Computed values

cubic SrSnO3 was studied in DFT (PBE), where its softest optical mode frequency at q = 0 (negative if unstable) equals 54.70 1/cm.

SnSi7 (space group R3) was studied in GFN1-xTB (tight binding), where its softest optical mode frequency at q = 0 (negative if unstable) equals 66.69 1/cm.